Computed values

DFT-PBEsol run on La8In6AlTl (space group Fmm2) finished: electronic DOS in a window of about ±0.4 eV centered on the Fermi energy = 1.250 states/eV per atom
LAK run on HfAlGe (space group Cmcm), +1.5% biaxial strain in the (001) plane finished: volume = 18.4 Å³ per atom
DFT-PBEsol run on CoReAs2 (space group P63/mmc) finished: formation energy per atom = -0.04 eV/atom
MACE-MPA-0 (machine-learned potential) run on AgCuIn2Se4 (space group I-42m) finished: volume = 27.2 Å³ per atom
PET-MAD-S 1.6 (machine-learned potential) run on CsLiAgF6 (space group P-31c) finished: softest optical mode frequency at q = 0 (negative if unstable) = -174.6 cm-1
hybrid DFT (HSE06) run on CrPt2In (space group P4/mmm), ε_biax = +1.2% in the (001) plane (remark: doubtful: the run may have ended in a false, metastable or unconverged electronic or spin state) finished: total magnetic moment per atom = 0.02 μB/atom
r²SCAN+rVV10 run on PbAs2S4 (space group R-3m) finished: elastic tensor component C13 = 22.03 GPa, elastic tensor component C33 = 48.83 GPa, elastic tensor component C44 = 20.80 GPa, Poisson's ratio (Voigt–Reuss–Hill average) = 0.414
PET-OMat-S (machine-learned potential) run on SnSi3C2Ge2 (space group Cm), at 6 GPa finished: volume = 15.5 Å³ per atom